Crystal  Symmetry  Functional  Remark  Result
Cs<sub>2</sub>Se  No. 14  revPBE+D3(BJ)  doubtful: it includes the strain energy of another functional's geometry  energy relative to the P63/mmc phase -39.68 meV per atom
TiZrPb<sub>2</sub>O<sub>6</sub>  No. 99  PBEsol  without LO-TO splitting  highest-frequency Γ mode without LO–TO splitting 764 1/cm
hexagonal close-packed Pt  -  PBE  -  mean density of states in a window of roughly ±0.2 eV centred on E<sub>F</sub> 1.918 states/eV per atom; average band velocity magnitude at E<sub>F</sub> 3.698 10⁵ m/s; total energy with respect to the face-centered cubic phase 55.60 meV per atom
BaAl2SnO6  Imm2  PBE  -  electron effective mass m* 0.26 m₀